DFT results

- gas-phase dipolar dissociation e⁻ + Zn(SiCl$_{3}$)Cl → ZnCl⁻ + SiCl$_{3}$⁺ + e⁻: r2SCAN-D4//ωB97X-D3(BJ) (remark: not checked against measurements) 0 K thermochemical limit for the reaction 8.81 eV
- Mo(110) with adsorbed CH$_{3}$CHCHCH$_{2}$: rev-vdW-DF2 nearest-neighbour C_ads–Mo_surf distance 2.19 Å, nearest-neighbour H_ads–Mo_surf distance 2.07 Å, maximum C-H bond length within the adsorbate 1.15 Å, maximum C–C bond distance in the adsorbate 1.52 Å
- bare, unpassivated NiSi(010) (space group No. 62, Pnma setting, b shortest), surface Ni atom (bonded to H and 5 Si, and to Al of the adsorbate; 0.2 Å above the adsorbate-free surface's top heavy atom) beside intact adsorbed AlH3(NMe3), coverage 0.89 per nm²: r2SCAN+rVV10 (remark: the thin slab distorts; the surface is metastable, as it has a lower form; at best metastable, as a reacted form is lower) Ni-H bond distance 1.60 Å, shortest Ni–Si bond length 2.35 Å, longest Ni–Si bond 2.62 Å, bond length between surface Ni and adsorbate Al 2.30 Å
- amorphous Al2O3, reaction Al-O + H2 → Al-H + H-O of one molecule with one Al-O bond, at one 1.79 Å bond picked as typical, with the attacked Al bonded to 5 O, and the leaving O to 3 Al at angles of 121° and 129° to the bond, at the transition state: r2SCAN+rVV10 (remark: a learned potential made the glass; the attacked bond doesn't fully break; a higher saddle may lie on the way) interatomic distance from the attacked Al center to the leaving-group O 2.00 Å, Al–H attack distance (target atom to the attacking atom of the molecule) 1.67 Å, distance between the attacking H of the molecule and the transferred H 1.81 Å, O(leaving)–H(transferred) distance 1.00 Å
- C54 TiSi$_{2}$ with Sb substituted on Si sites at the (101) twin boundary, one solute atom per 0.80 nm², with a the shortest axis and c the longest: RPBE (remark: not checked against measurements) change in Griffith work of interfacial separation per solute atom (Rice-Wang, negative if embrittling), solute kept at the site where cleavage finds it -1.78 eV
- amorphous phase of In-Ga-Zn-O with 2:1:1 cation stoichiometry, O atom (of a hydroxyl; neighbours In at 2.18 Å (which has 5 O), In at 2.28 Å (6 O), In at 2.38 Å (5 O); H at 0.977 Å; 0.98 Å from the defect) at interstitial H (charge +1; as a hydroxyl; nearest metals In at 2.6 Å, Ga at 2.6 Å, In at 2.7 Å, Ga at 2.8 Å and In at 2.8 Å): r2SCAN with a full core hole (remark: such values missed their lab check; a learned potential made the glass) shift in the O K-edge absorption threshold with respect to the same atom without the defect 2.37 eV, O K-edge XANES centroid shift (same atom, with defect minus without) 1.03 eV
- an isolated pair of neutral Ag and Sn atoms, lowest electronic state found, relative to the separate atoms: scalar-relativistic Hartree-Fock (remark: not checked against measurements) pair interaction energy at an interatomic distance of 0.35 Å 8953.1 eV, pair interaction energy at an interatomic distance of 0.4 Å 6190.0 eV, pair interaction energy at an interatomic distance of 0.45 Å 4484.2 eV, pair interaction energy at an interatomic distance of 0.5 Å 3345.4 eV, pair interaction energy at an interatomic distance of 0.6 Å 1911.6 eV, pair interaction energy at an interatomic distance of 0.7 Å 1100.5 eV
- gaseous bis(cyclopentadienyl)magnesium (MgCp2), C atom (bonded to H, 2 C and Mg; one of 10 alike), isolated molecule: r2SCAN on r2SCAN+rVV10 geometries Bader charge on C in the ground state -0.22 e, C Bader charge (core-hole state, incl. hole charge) -1.30 e
- a-InGaZnO$_{4}$, O atom (bonded to 1 In, 1 Ga and 1 Zn; to 1 In, 1 Ga and 2 Zn without the defect; 3.82 Å from the defect) at interstitial H (charge +1; as a hydroxyl; nearest metals Zn at 2.3 Å, Zn at 2.5 Å, In at 2.5 Å, In at 2.6 Å and In at 2.8 Å): LAK on r2SCAN geometries (remark: such values missed their lab check; a learned potential made the glass) ¹⁷O NMR quadrupolar coupling parameter C_Q 4.17 MHz
- tungsten (Im-3m), in uniaxial strain normal to (100), lateral lattice held: r2SCAN meta-GGA (remark: not checked against measurements; in r2SCAN an instability sets in before the peak) ideal strength under uniaxial strain (first maximum of the true stress) 57.3 GPa, engineering strain corresponding to the ideal tensile strength 30 %, theoretical strength as a fraction of the constrained modulus 0.101
- amorphous In-Zn oxide (In:Zn = 1:3), Zn atom (bonded to 4 O; 2.33 Å from the defect) at interstitial H (charge +1; as a hydroxyl; nearest metals Zn at 2.3 Å, In at 2.7 Å, Zn at 2.7 Å, Zn at 2.8 Å and In at 2.8 Å): r2SCAN meta-GGA (remark: not checked against measurements; a learned potential made the glass; without the cell's charged background, about 0.2 eV higher per unit of positive charge; with the core hole its sign may differ) initial-state contribution to the Zn 1s binding energy shift from the average over Zn atoms in the defect-free film 0.26 eV, initial-state zinc 1s core-electron binding energy minus that of the same atom without the defect 0.12 eV
- reaction Ir(MeCp)(cod)* + O* → Ir(cyclo[CCH2CH2CHCHCH2CH2CH])(MeCp)* + OH* on Ir(211), cod: 1,5-cyclooctadiene: harmonic transition-state theory on r2SCAN+rVV10//rev-vdW-DF2 (remark: the same calculation in rev-vdW-DF2 missed its lab check on barriers) log10 of the forward rate constant in site⁻¹ s⁻¹ at 200 °C and unit coverages -2.4, log10 of the forward rate constant in site⁻¹ s⁻¹ at 300 °C and unit coverages 0.1, log10 of the forward rate constant in site⁻¹ s⁻¹ at 400 °C and unit coverages 1.9, log10 of the reverse rate coefficient in s⁻¹ per surface site at 300 °C, for unit coverages of the reacting species -12.6
- TiN(001)/a-Al$_{2}$O$_{3}$/TiN(001) MIM structure with 5.2 added oxygen atoms per nm², O atom (bonded to 1 Ti at 1.79 Å and 2 Al at 1.93 to 1.97 Å; 3.0 Å from the defect's centre; 1.9 Å into the amorphous Al2O3 from the electrode's outer plane) at O on N's site (in the electrode's outer plane) in a stack: LAK ΔSCF on r2SCAN geometries (remark: atoms' shifts narrowly missed their lab check; one small model of the interface; the stack has a lower, rebuilt form) O 1s core-level shift relative to the same atom in the defect-free structure 0.08 eV
- alpha-aluminum fluoride (R-3c), $\mathrm{Cr_{i}}$ defect: DD-RSH-CAM (remark: a lower state may be missing; a further charge may be stable; the carriers may be the host's own; a charge may not be stable; the guest may have taken a host atom's site; this method missed its lab check) most positive stable charge state 5 e
- α-quartz SiO2(0001) with 9.7 geminal silanols per nm², Hf atom (in C11H25HfN3; bonded to 3 N and 5 C, and to O of the surface) of reacted HfCp(NMe2)3 (turned into C11H25HfN3 (with H2 from the slab, on O)), coverage 0.70 per nm²: HSE06 ΔSCF on r2SCAN+rVV10 geometries (remark: not checked against measurements; other products may be lower; less sure for a transition metal in a compound) ΔE$_{B}$(Hf 4f7/2) vs. gas-phase CpHf[N(CH3)2]3 (Hf bonded to 3 N and 5 C) 1.83 eV
- gaseous Mn(CO)4, name: tetracarbonylmanganese: ωB97X-D3(BJ) (remark: a ground state's spin is unsure) ZPVE 0.895 eV
- 4H-SiC (P63mc), Ni on Si's site, 4H polytype, charge -2, spin 1, on the hexagonal site of Si, about C3v symmetry, nucleus: Si with 4 C at 1.83 to 1.91 Å, 3.06 Å from the atom with the most spin, mean of 6 alike: HSE06 hybrid DFT (remark: the isotropic part lacks core polarization) ²⁹Si HFC A$_{xx}$ (principal value of smallest magnitude) 0.12 MHz, ²⁹Si A-tensor principal component of second-largest magnitude -0.59 MHz, ²⁹Si principal hyperfine coupling constant of largest magnitude -0.95 MHz
- amorphous Si$_{3}$N$_{4}$ with 4.3×10¹⁴ cm⁻² NH$_{2}$ and 4.3×10¹⁴ cm⁻² NH, reaction [C4H10O3Si]H* + Hf(NMe2)4 → [C4H10O3Si]Hf(NMe2)3* + HNMe2 (Hf(NMe2)4 = tetrakis(dimethylamido)hafnium) at a full inhibitor layer of butyltrihydroxysilane (bound by Si(nBu)(OH)3 + NH2* → SiC4H11O3* + NH3; 3.4 per nm²), less one molecule per cell,, 1.16 nm² cell: ωB97M-V//r2SCAN+rVV10 (remark: not checked against measurements; its edge-sharing tetrahedra may be unusually reactive; one patch of a glass that a learned potential made; the reference layer relaxed to a lower form; the separated products may be too high; the slab has a lower form) overall reaction energy, separated reactants to separated products -1.35 eV
- interstitial O in amorphous In-Ga-Zn oxide (In:Ga:Zn = 2:1:2), at a site where it rests at charge 0 as a peroxide ion, with O bonded to Zn at 2.10 Å, In at 2.20 Å, In at 2.21 Å, and O bonded to In at 2.28 Å, In at 2.41 Å, In at 2.51 Å: r2SCAN meta-GGA (remark: a learned potential made the glass; not checked against measurements, and a related check on crystals missed; the RPA puts such levels lower in energy; one site in one model) trap depth E$_{c}$ − E$_{t}$ (−2/0) 0.75 eV
- Ca:HfO$_{2}$ in the antipolar Pbca phase, 3.12 cation% Ca, with compensating V_O on 1.56% of O sites, clamped to the polar phase's (111) plane at +2% biaxial strain, in its own lowest orientation, one quasi-random Hf31CaO63 cell: r2SCAN+rVV10 effective coordination number of Ca 6.1, average bond length of Ca 2.337 Å, effective coordination number of Hf 6.7, average bond length of Hf 2.143 Å, effective coordination number of O 3.4, average bond length of O 2.144 Å
- ordered Hf$_{0.5}$Zr$_{0.5}$O$_{2}$ (Pc), $\mathrm{W_{i}}$ defect, an ordered alloy, in the lowest form on its migration path: HSE06 hybrid DFT (remark: a rival form or path lies close; not checked against measurements) minimum principal component of the elastic dipole tensor, charge state +2, Fermi level at the valence band maximum (positive for expansion) 14.4 eV, middle of the three eigenvalues of the elastic dipole P, charge state q = +2, Fermi level pinned at the VBM, P > 0 for expansion 23.6 eV, P$_{max}$(q = +2, E$_{F}$ = E$_{VBM}$), largest eigenvalue of the elastic dipole tensor (positive = expansion) 28.0 eV
- monoclinic hafnium oxide, $\mathrm{N_{O}}$ defect, on the O site with 3 Hf neighbours at a mean 2.08 Å, net spin 0 μB at charge +5 and 1 μB at charge +4: r2SCAN meta-GGA (remark: it has rearranged away from the named sites; a lower electronic state was found; an unsure charge correction; one charge would lose its carrier to a band; the host also self-traps holes; such energies were too low in their lab check) vertical photoionisation energy for hole release from charge state +5 1.12 eV
- gas-phase dissociative ionization e⁻ + Mo(iPrCp)2H2 → Mo(iPrCp)2H + H⁺ + 2 e⁻: ωB97M-V//ωB97X-D3(BJ) (remark: not checked against measurements) 0 K thermochemical limit for the reaction 16.23 eV
- a Si vacancy near the interface of pseudomorphic Si0.5Ge0.5 on Si(001), 7.7 Å into the Si0.5Ge0.5 from interface 1, at a site bonded to 2 Ge + 2 Si: HISS (remark: one site in one model; shallow levels aren't counted) q(E$_{F}$ = E$_{VBM}$), Si$_{0.5}$Ge$_{0.5}$ 0.00 e, thermodynamically stable charge state at E$_{F}$ = E$_{CBM}$ in Si$_{0.5}$Ge$_{0.5}$ -2 e